First-principles data

Q: What does PET-OMat-S (machine-learned potential) give for CuV3Sc2 (R-3m) (remark: without LO-TO splitting)?
A: The top zone-centre optical mode is 247 cm-1.

Task: estimate the HSE result for Ga7N3Sb2As2 (P1).
Answer: calculated smallest direct gap 0.929 eV

Task: estimate the GGA-PBEsol result for Co8Cr (I4/mmm) (uniaxial [100] strain of +1.6%) (remark: doubtful).
Answer: near-Fermi-level density of states (DOS, window half-width ≈ 0.2 eV) 1.251 states/eV per atom, spin polarisation of the electronic states near the Fermi level -57.14 %, largest single-site spin moment (m_max) 1.634 μB, strain energy 2.553 meV atom⁻¹ and longitudinal stress in uniaxial tension (+) or compression (−) 4.906 GPa

Q: What does GGA-PBEsol give for FeRuNaP2 (I-4m2)?
A: The volume per atom is 14 Å^3/atom.